| Compound | Symmetry | System | Method | Remark | Principal ²⁷Al hyperfine coupling of smallest magnitude [MHz] | Principal ²⁷Al hyperfine coupling of second-largest magnitude [MHz] | Largest-magnitude principal value of the ²⁷Al hyperfine tensor [MHz] |
|---|---|---|---|---|---|---|---|
| wurtzite AlN | P6₃mc | zinc atom occupying an aluminum lattice site, charge +1, spin 1, about Cs symmetry, nucleus: Al with 4 N at 1.87 to 1.90 Å, 1.9 Å from the atom with the most spin, mean of 2 alike | DFT-HSE06 | the isotropic part lacks core polarization | -11.4 | -13.1 | -13.4 |